Zn2Sn2SbP3 in C2 was studied in r2SCAN with independent particles and G0W0's gap, where its spread in the absorption edge across light polarizations equals 0.17 eV, its high-frequency dielectric constant ε$_∞$ in the independent-particle approximation equals 11.53, its maximum theoretical power conversion efficiency (PCE) of a solar absorber layer 30 nm thick equals 10.2 % and its α at λ = 589 nm equals 10.37 per μm.

Experimentally, HfO2 (phase not stated) has an electronic permittivity of 4 (refractive index squared). m-hafnia (gap: HSE06, wavelength: 589, thickness: 500) was studied in r2SCAN with independent particles and HSE06's gap, where its spread in the absorption edge across light polarizations equals 0.61 eV, its α at λ = 589 nm equals 0.00 per μm, its maximum theoretical power conversion efficiency (PCE) of a solar absorber layer 500 nm thick equals 0.0 %, its high-frequency dielectric constant ε$_∞$ in the independent-particle approximation equals 4.26 and its Abbe's number equals 48.9.

stannite copper cadmium germanium selenide was studied in r2SCAN with independent particles and HSE06's gap, where its spread in the absorption edge across light polarizations equals 0.03 eV, its high-frequency dielectric constant ε$_∞$ in the independent-particle approximation equals 9.14, its maximum theoretical power conversion efficiency (PCE) of a solar absorber layer 30 nm thick equals 11.8 % and its α at λ = 589 nm equals 13.23 per μm.

Within r2SCAN with independent particles and HSE06's gap, trigonal MgZn$_7$O$_8$ in P3m1, #156 (gap: HSE06, wavelength: 532, thickness: 500) is found to have a spread in the absorption edge across light polarizations of 0.09 eV, an α at λ = 532 nm of 0.00 per μm, a maximum theoretical power conversion efficiency (PCE) of a solar absorber layer 500 nm thick of 6.8 %, a high-frequency dielectric constant ε$_∞$ in the independent-particle approximation of 3.59 and an Abbe's number of 11.3.

Fe$_2$O(BO$_3$) warwickite in P2$_1$/c, #14 was studied in r2SCAN+U with independent particles and r2SCAN+U's gap, where its spread in the absorption edge across light polarizations equals 0.11 eV, its high-frequency dielectric constant ε$_∞$ in the independent-particle approximation equals 4.95, its α at λ = 589 nm equals 8.27 per μm and its maximum theoretical power conversion efficiency (PCE) of a solar absorber layer 30 nm thick equals 6.0 %.

Within r2SCAN+U with independent particles and r2SCAN+U's gap, tetragonal PtCrSbO$_6$ in P4$_2$nm, #102 is found to have a spread in the absorption edge across light polarizations of 0.20 eV, a high-frequency dielectric constant ε$_∞$ in the independent-particle approximation of 6.06, an α at λ = 589 nm of 1.07 per μm and a maximum theoretical power conversion efficiency (PCE) of a solar absorber layer 50 nm thick of 4.7 %.

Within r2SCAN with independent particles and HSE06's gap, orthorhombic ZnGeAsP in I2$_1$2$_1$2$_1$, #24 (gap: HSE06, wavelength: 589, thickness: 500) is found to have a spread in the absorption edge across light polarizations of 0.09 eV, an α at λ = 589 nm of 2.47 per μm, a maximum theoretical power conversion efficiency (PCE) of a solar absorber layer 500 nm thick of 21.8 % and a high-frequency dielectric constant ε$_∞$ in the independent-particle approximation of 10.65.

Within r2SCAN+rVV10 with independent particles and HSE06's gap, orthorhombic Cu$_2$ZnGeTe$_2$S$_2$ in P2$_1$2$_1$2, #18 is found to have a spread in the absorption edge across light polarizations of 0.27 eV, a high-frequency dielectric constant ε$_∞$ in the independent-particle approximation of 10.16, a maximum theoretical power conversion efficiency (PCE) of a solar absorber layer 500 nm thick of 25.6 % and an α at λ = 589 nm of 19.93 per μm.